According to MACE-MPA-0 (machine-learned potential), tetragonal CrNb2V in P4/mmm has a bulk modulus B0 of 195 GPa.

At the PET-MAD-S 1.6 (machine-learned potential) level, trigonal F6LiRbSi in P312 shows a bulk modulus B0 of 34 GPa.

At the r2SCAN level, hexagonal B2Ni3Y in P6/mmm shows a bulk modulus B0 of 200 GPa.

At the PET-OMat-S (machine-learned potential) level, orthorhombic CsGaHg2Te4 in I222 (using the CsHg2InTe4 cell parameters) shows a bulk modulus B0 of 7 GPa.

According to SevenNet-l3i5 (machine-learned potential), cubic AlNbO6Pb2 in Fm-3m has a bulk modulus B0 of 169 GPa.

According to PBEsol, BeMg3S4 in I-42m (on the lattice of BeCd3S4) has a bulk modulus B0 of 51 GPa.

According to PET-MAD-S 1.6 (machine-learned potential), orthorhombic In2MgN4Sn in Pmm2 has a bulk modulus B0 of 143 GPa.

At the PBEsol level, Sr2CdSb2 in Cmc21 shows a bulk modulus B0 of 34 GPa.

At the PET-OMat-S (machine-learned potential) level, monoclinic AgI4Ni in C2 (remark: doubtful) shows a bulk modulus B0 of 6 GPa.

According to MACE-MPA-0 (machine-learned potential), cubic Co4MoPt in F-43m has a bulk modulus B0 of 219 GPa.

At the EAM (force field) level, trigonal Al6CoCu2Pt in P3m1 shows a bulk modulus B0 of 87 GPa.

According to PBEsol, Ti2V3Fe in R-3m has a bulk modulus B0 of 185 GPa.

According to PET-OMat-S (machine-learned potential), rhombohedral As5BGaIn3 in R3m has a bulk modulus B0 of 57 GPa.

According to PET-OMAD-S (machine-learned potential), tetragonal BiCaPSr2 in P4/mmm has a bulk modulus B0 of 35 GPa.

According to PET-OMat-S (machine-learned potential), monoclinic Al2Ga2N3P in Cm has a bulk modulus B0 of 131 GPa.

According to HSE06, Co3Pt4Cu in P4/mmm has a bulk modulus B0 of 182 GPa.